Computed values

Formula; Symmetry; System; Functional; Remark; Result
NiSc2SnO6; R3, rhombohedral; -; r2SCAN+U and HSE06; -; "electronic contribution to the dielectric constant 4.10; ionic part of the relative permittivity 9.47; index of refraction (n) 2.02; linear birefringence 0.039; reflectivity below the band gap 0.115; electronic polarizability α_e 13.9 Å³ per formula unit"
β-Sr2SiO4; P21/c, monoclinic; 600 K; r²SCAN; -; "lattice thermal conductivity κ_L 1.2 W m⁻¹ K⁻¹; κ_lat without phonon-isotope scattering 1.2 W m⁻¹ K⁻¹; lattice contribution to the thermal conductivity with 100 nm grains 1.1 W m⁻¹ K⁻¹; lattice thermal diffusivity α_L 0.45 mm²/s; volumetric heat capacity at constant volume 2.69 MJ/(m³ K); heat-capacity-weighted mean anharmonic linewidth relative to frequency (%) 7.1"
MgZrCl6; P-31c, trigonal; 300 K; r2SCAN+rVV10; -; "intragrain lattice thermal conductivity along a for a grain size of 100 nm 1.8 W m⁻¹ K⁻¹; lattice thermal conductivity κ_L of an individual 100 nm crystallite along the b axis 1.8 W m⁻¹ K⁻¹; intragranular κ_lat along the c axis (grain size 100 nm) 0.54 W m⁻¹ K⁻¹"
MgAl2S4; R-3m, rhombohedral; electrons in the conduction band; r2SCAN+SOC; -; "Seebeck coefficient α for a doping density of 1e+18/cm³ at 600 K -668 uV/K; Seebeck coefficient α for a doping density of 1e+19/cm³ at 600 K -470 uV/K; Seebeck coefficient α for a doping density of 1e+20/cm³ at 600 K -278 uV/K; Seebeck coefficient α for a doping density of 1e+21/cm³ at 600 K -108 uV/K"
Ca2BiO4; Pbam, orthorhombic; -; r²SCAN; has imaginary modes; largest imaginary phonon frequency -443 cm⁻¹
MnB2O4; C2/c, monoclinic; 600 K; r2SCAN+U; -; "median v_g (heat carriers, highest-κ direction) 3.2 km/s; median lifetime of heat-carrying phonons along the direction of highest thermal conductivity 0.94 ps"
delafossite AgGaO2; R-3m, rhombohedral; 600 K; r²SCAN; -; "lattice thermal conductivity κ_L 9.8 W m⁻¹ K⁻¹; κ_lat without phonon-isotope scattering 9.9 W m⁻¹ K⁻¹; lattice contribution to the thermal conductivity with 100 nm grains 7.6 W m⁻¹ K⁻¹; lattice thermal diffusivity α_L 3.0 mm²/s; volumetric heat capacity at constant volume 3.25 MJ/(m³ K); heat-capacity-weighted mean anharmonic linewidth relative to frequency (%) 3.7"
CdS; P42/mnm, tetragonal; -; r2SCAN+rVV10; -; "Cd-projected mean phonon frequency 99 cm⁻¹; S-projected mean phonon frequency 245 cm⁻¹"
IrPTe; P213; electrons; r2SCAN+SOC; The undoped crystal's own electrons and holes change the coefficient by 10 μV/K or more up to 10¹⁸ per cm³ at 900 K, and the second set's often at heavier doping and lower temperature too. Those values hang on the gap, and on giving electrons and holes the same relaxation time. r2SCAN usually makes a gap too narrow. HSE06 gives these bands a gap of 1.45 eV; "Seebeck coefficient α for a doping density of 1e+18/cm³ at 900 K -506 uV/K; Seebeck coefficient α for a doping density of 1e+19/cm³ at 900 K -402 uV/K; Seebeck coefficient α for a doping density of 1e+20/cm³ at 900 K -217 uV/K; Seebeck coefficient α for a doping density of 1e+21/cm³ at 900 K -100 uV/K"
Pb2HgO2Cl2; C2/m, monoclinic; -; r2SCAN+rVV10; -; ΔH_f -1.2 eV/atom
ScP2S6; R3, rhombohedral; 300 K; r2SCAN+rVV10; "metallic, and in good metals electrons carry most of the heat; the lattice part leaves out scattering by electrons, so may be too high"; "intragrain lattice thermal conductivity along a for a grain size of 100 nm 2.8 W m⁻¹ K⁻¹; lattice thermal conductivity κ_L of an individual 100 nm crystallite along the b axis 2.8 W m⁻¹ K⁻¹; intragranular κ_lat along the c axis (grain size 100 nm) 0.83 W m⁻¹ K⁻¹"
TlDyTe2; R-3m, rhombohedral; -; HSE; -; "σ/τ at zero doping and T = 600 K 0.00082 ×10¹⁸ per Ω m s; σ/τ at zero doping and T = 900 K 0.030 ×10¹⁸ per Ω m s"
Cu2AlBS4; I-4, tetragonal; 300 K; r²SCAN; -; "median phonon MFP for thermal transport 180 nm; median heat-carrier speed 3.3 km/s; median relaxation time τ of the heat carriers 52 ps"
CaCr(PO4)2; C2/m; -; r2SCAN+U; -; "energy above hull (E_hull) 13 meV/atom; ρ 3.34 g/cc"
Y2Si2O7; Pnma; holes; HSE06+SOC; -; "Seebeck coefficient α for a doping density of 1e+18/cm³ at 300 K 703 uV/K; Seebeck coefficient α for a doping density of 1e+19/cm³ at 300 K 505 uV/K; Seebeck coefficient α for a doping density of 1e+20/cm³ at 300 K 307 uV/K; Seebeck coefficient α for a doping density of 1e+21/cm³ at 300 K 113 uV/K"
Ba2V2O7; P-1; at 300 K; r²SCAN; -; "wavenumber below which modes carry 50% of the heat in a polycrystal with 100 nm grains 42 cm⁻¹; wavenumber below which modes carry 90% of the heat in a polycrystal with 100 nm grains 103 cm⁻¹"
SrRh2(P2O7)2; P-1, triclinic; electrons in the conduction band; HSE06+SOC; -; "Seebeck coefficient α for a doping density of 1e+18/cm³ at 900 K -757 uV/K; Seebeck coefficient α for a doping density of 1e+19/cm³ at 900 K -559 uV/K; Seebeck coefficient α for a doping density of 1e+20/cm³ at 900 K -361 uV/K; Seebeck coefficient α for a doping density of 1e+21/cm³ at 900 K -164 uV/K"
Mg14CoVO16; Pmmm, orthorhombic; -; r2SCAN+U; -; "root mean square displacement (RMSD) of V along the crystallographic a axis at 298 K 0.052 Å; RMS atomic displacement (V, b axis, 298 K) 0.054 Å; r.m.s. amplitude of thermal vibration of V along the c-axis at T = 298 K 0.054 Å; root mean square displacement (RMSD) of O along the crystallographic a axis at 298 K 0.063 Å; RMS atomic displacement (O, b axis, 298 K) 0.063 Å; r.m.s. amplitude of thermal vibration of O along the c-axis at T = 298 K 0.063 Å"
Si2Se; Cmcm, orthorhombic; -; r2SCAN+rVV10; -; "vibrational Helmholtz energy A_vib at 50 K 51 meV/atom; vibrational Helmholtz energy A_vib at 100 K 48 meV/atom; vibrational Helmholtz energy A_vib at 200 K 34 meV/atom; vibrational Helmholtz energy A_vib at 298 K 11 meV/atom; vibrational Helmholtz energy A_vib at 600 K -97 meV/atom; vibrational Helmholtz energy A_vib at 1000 K -297 meV/atom"
tetragonal scheelite BiVO4; I41/a, tetragonal; free holes; r2SCAN+SOC; -; "Seebeck coefficient α for a doping density of 1e+18/cm³ at 600 K 765 uV/K; Seebeck coefficient α for a doping density of 1e+19/cm³ at 600 K 567 uV/K; Seebeck coefficient α for a doping density of 1e+20/cm³ at 600 K 369 uV/K; Seebeck coefficient α for a doping density of 1e+21/cm³ at 600 K 174 uV/K"
Ag3SiP7; P21/m, monoclinic; free holes; HSE06+SOC; -; "peak relaxation-time-normalized power factor at 300 K 6.7 ×10¹⁰ W/(m K² s); peak relaxation-time-normalized power factor at 600 K 17 ×10¹⁰ W/(m K² s); peak relaxation-time-normalized power factor at 900 K 31 ×10¹⁰ W/(m K² s)"
Ba2TbNbO6; I4/m, tetragonal; electrons in the conduction band; HSE; -; "Seebeck coefficient α for a doping density of 1e+18/cm³ at 900 K -764 uV/K; Seebeck coefficient α for a doping density of 1e+19/cm³ at 900 K -566 uV/K; Seebeck coefficient α for a doping density of 1e+20/cm³ at 900 K -368 uV/K; Seebeck coefficient α for a doping density of 1e+21/cm³ at 900 K -174 uV/K"
ZnGaAsS; R3m, rhombohedral; -; HSE06+SOC; -; "intrinsic a-axis conductivity normalised by the relaxation time τ at 900 K 4.1e-05 ×10¹⁸ per Ω m s; intrinsic electrical conductivity in the c direction divided by the relaxation time at 900 K 3.1e-05 ×10¹⁸ per Ω m s"
ZnAl2Se3S; P1; -; r²SCAN; -; "refractive index for light polarized at θ = 74° from z and φ = −132° from x 2.318; refractive index for light polarized at θ = 29° from z and φ = −11° from x 2.327; refractive index for light polarized at θ = 66° from z and φ = 131° from x 2.332"